Calculated properties

| Compound | Space group | System | Functional | Remark | Result |
|---|---|---|---|---|---|
| Ni-Cu-Zn compound NiCu2Zn | P4/mmm | - | WC | doubtful | mean Fermi speed 6.343 10⁵ m/s |
| AgGaGeSe4 | I-4 | uniaxial ε_[100] = +2.4%, ε_⊥ = 0 | PET-OMat-S (machine-learned potential) | - | strain energy E_s 1.993 meV atom⁻¹; uniaxial tensile stress (negative in compression) 0.968 GPa |
| Ta-Ru compound Ta5Ru | Cmmm | - | SG4 | - | DOS within ~0.2 eV of E_F 0.789 states/eV per atom |
| ordered ZnS0.75Se0.25 | I4/mmm | - | PET-MAD-S 1.6 (machine-learned potential) | - | formation energy -0.66 eV/atom |